Computed values

HSE06//r²SCAN+rVV10 run on hexagonal La2O3(0001) surface, bare to begin with, after 3.3 O per nm² were each replaced by 2 Cl, reaction O(surface) + Cl2(g) → 2 Cl(surface) + 1/2 O2(g), 1.20 nm² cell (remark: not checked against measurements; a rebuilt layer, which a real surface needn't reach) finished: mean energy change of the reaction on going from zero to this coverage = -2.44 eV
PBEsol on rescaled r²SCAN geometries run on NbAl3 [I4/mmm], interstitial Cl, another low site, Cl next to 3 Al and 2 Nb, 1.35 Å from the nearest ideal Al site (remark: not checked against measurements) finished: energy relative to the most stable r2SCAN site (Cl with 5 Al and 1 Nb neighbors) excluding zero-point energy = 0.05 eV
r²SCAN with half a core hole run on In-Zn-O in the amorphous phase (In:Zn at. ratio 1:3), O atom (neighbours Zn at 1.93 Å (which has 4 O), Zn at 1.97 Å (4 O), In at 2.15 Å (5 O), In at 2.24 Å (6 O)), defect-free, quenched sample 6, 1 eV broadening, energy scale calibrated to ZnO's measured peak (remark: not checked against measurements; a learned potential made the glass) finished: O K-edge absorption cross section at the 1st of 3 peaks = 1.24 Mb, O K-edge XAS intensity at the top of peak 2 of 3 (as a cross section) = 1.17 Mb, oxygen K-edge X-ray absorption cross section at peak 3 of 3 = 0.38 Mb
DD-PBE0 on HSE06 geometries run on baddeleyite-type HfO2, Se(O), charge +1, spin 1/2, on the O site with 3 Hf at a mean 2.08 Å, about C1 symmetry, nucleus: O with 4 Hf at 2.17 to 2.27 Å, 2.81 Å from the atom with the most spin (remark: this charge is never the stable one) finished: ¹⁷O isotropic hyperfine coupling constant = -26.0 MHz, anisotropic part b of the ¹⁷O hyperfine interaction (A∥ = a_iso + 2b) = -9.55 MHz, C_Q(¹⁷O) = -0.61 MHz, atomic spin population (Voronoi partitioning) = 0.065 electrons
LC-ωPBE-D3(BJ)/SMD//B3LYP-D4 with no outer waters run on aqueous equilibrium [Sn(H2O)5]²⁺ + I⁻ ⇌ [SnI(H2O)5]⁺ (remark: the same calculation in ωB97M-V/SMD missed its lab check; the method's mean absolute error on like measurements is 10.4 log units; a structure keeps a stray imaginary mode) finished: log10 K_assoc at T = 25 °C = 4.2
r²SCAN+rVV10//rev-vdW-DF2 run on Mo(NH2)(CO)4 bound to the (001) face of β-Mo2N terminated by both molybdenum and nitrogen (remark: the same calculation in rev-vdW-DF2 missed its lab check; a ligand is bound by another atom than usual) finished: formation energy w.r.t. Mo(s) + CH4(g) + H2O(g) + NH3(g) + H2(g) = 3.93 eV
PBEsol on r²SCAN geometries run on Zn substituting for W in amorphous W36Si14N50, mean over sites (remark: not checked against measurements; a learned potential made the glass; only 1 site gave a value; sites were chosen for an easy hop of the host's atom) finished: dopant–vacancy pair binding energy, adjacent W vacancy, positive if attractive = 0.40 eV
r²SCAN ΔSCF on r²SCAN+rVV10 geometries run on α-cristobalite SiO2(101) with 4.9 single silanols per nm², C atom (in a molecule with no bond to the surface; bonded to 2 H, O and C; one of 3 alike) of intact adsorbed (3-aminopropyl)triethoxysilane, coverage 0.61 per nm² (remark: not checked against measurements) finished: core-level C 1s binding-energy shift (relative to C bonded to 2 H, O and C in gaseous APTES) = 0.37 eV, initial-state part of the C 1s shift (relative to C bonded to 2 H, O and C in gaseous APTES) = 0.73 eV
DFT (r2SCAN) run on amorphous In-Ga oxide (In:Ga = 1:2), O atom (bonded to 2 In and 1 Ga; 3.01 Å from the defect) at an O vacancy (charge +2; the missing O was bonded to 2 In and 1 Ga; nearest metals In at 2.2 Å, In at 2.3 Å, Ga at 2.8 Å, Ga at 3.3 Å and Ga at 3.5 Å) (remark: such values missed their lab check; a learned potential made the glass; includes a lasting rearrangement of the glass) finished: ¹⁷O quadrupole coupling constant (C_Q) = 4.05 MHz, EFG asymmetry parameter η = 0.34
RPBE on rescaled r²SCAN geometries run on Rh [Fm-3m, cubic], substitutional-interstitial Cl-O pair (Cl on the Rh site), 108-site supercell, 2.30 Å apart, sharing no host neighbours, O beside 3 Rh (remark: not checked against measurements; the interaction reaches far, so further shells and periodic images may matter) finished: binding energy E_b (positive values indicate an attractive interaction) = 1.002 eV
rev-vdW-DF2 run on Ti(N(CH3)2)2Cl2 adsorbed on Si-terminated C54-TiSi2(111) precovered with 5.1 I per nm², 1.36 nm² cell (remark: this method missed its lab check on clean surfaces; it binds differently on the clean surface) finished: E_ads − E_ads(clean surface), positive if weaker = 1.11 eV
PBEsol + Kubo-Greenwood run on Al [Fm-3m], randomly placed Zn atoms on Al sites, 12.0 per 100 lattice sites, atoms at rest, averaged over directions finished: residual (zero-temperature) resistivity = 1.9 μΩ-cm, specific residual resistivity of the defects ρ_0/c = 0.16 μΩ cm per % of sites